DFT results

* gaseous AlH(OSiH3), name: hydrido(siloxo)aluminium: CCSD(T)//ωB97X-D3(BJ) (remark: not checked against measurements) ionization energy without geometry relaxation 7.88 eV, adiabatic IP 6.96 eV, vertical electron affinity 0.99 eV, adiabatic electron affinity (AEA) 1.37 eV, vertical electron detachment energy of the anion 1.88 eV
* ordered Hf₀.₅Zr₀.₅O₂ in Pc, monoclinic, Ga_Hf–V_O center, ferroelectric orthorhombic phase with alternating (001) planes of Hf and Zr, q = -1, at the O site neighboring 2 Hf at 2.04–2.14 Å and 1 Zr at 2.17 Å: r²SCAN net atomic charge from Bader analysis for one O atom 2.4 Å from the center of the defect -1.31 e, net atomic charge from Bader analysis for one O atom 2.5 Å from the center of the defect -1.31 e, net atomic charge from Bader analysis for one Hf atom 2.6 Å from the center of the defect 2.56 e, O Bader charge (mean of 3 atoms, 2.7 Å from defect centre) -1.32 e, net atomic charge from Bader analysis for one Zr atom 2.8 Å from the center of the defect 2.61 e, net atomic charge from Bader analysis for one O atom 2.9 Å from the center of the defect -1.34 e
* an isolated pair of neutral Si and Tc atoms, lowest electronic state found, relative to the separate atoms: scalar-relativistic Hartree-Fock (remark: not checked against measurements) E_int at R = 1.1 Å 68.28 eV, E_int at R = 1.2 Å 44.16 eV, E_int at R = 1.3 Å 28.59 eV, E_int at R = 1.4 Å 18.39 eV, E_int at R = 1.5 Å 11.53 eV, E_int at R = 1.6 Å 7.108 eV
* gaseous NiHCl, name: chlorohydridonickel: ωB97M-V//ωB97X-D3(BJ) (remark: not checked against measurements) ionization energy without geometry relaxation 11.07 eV, adiabatic ionization energy (rearranged cation) 8.14 eV, vertical electron affinity 2.29 eV, adiabatic electron affinity (AEA) 2.52 eV, vertical electron detachment energy of the anion 2.62 eV
* gaseous C6HF5, name: pentafluorobenzene: r²SCAN-D4//ωB97X-D3(BJ) (remark: this method's mean absolute error is over its lab check's limit) ionization energy without geometry relaxation 9.48 eV, adiabatic electron affinity (AEA) 0.35 eV
* polar orthorhombic (Pca21) HfO2 with Sr on 6.25% of the cation sites and compensating vacancies on 3.12% of the O sites, (111) film at +2% biaxial strain, one quasi-random Hf30Sr2O62 cell: r²SCAN+rVV10 (remark: the polar phase is strongly distorted) theoretical density 9.913 g/cm³, effective polar phonon frequency 260 cm-1
* gas-phase ion-pair formation e⁻ + GaMe(iPr) → Ga(iPr)⁺ + CH3⁻ + e⁻: ωB97M-V//ωB97X-D3(BJ) (remark: not checked against measurements) thermodynamic threshold energy at 0 K 8.41 eV
* bare Ru(0001), surface Ru atom (bonded to 9 Ru, and to Hf of the adsorbate; level with the adsorbate-free surface's top heavy atom) beside intact adsorbed HfCl4, coverage 0.99 per nm²: PBEsol ΔSCF on r²SCAN+rVV10 geometries (remark: its lab check passed, but had no case like this) Ru 3d5/2 core-electron binding energy (CEBE) from E_F on a scale anchored to one measured line 279.53 eV, Ru 3d5/2 CLS relative to the substrate component -0.46 eV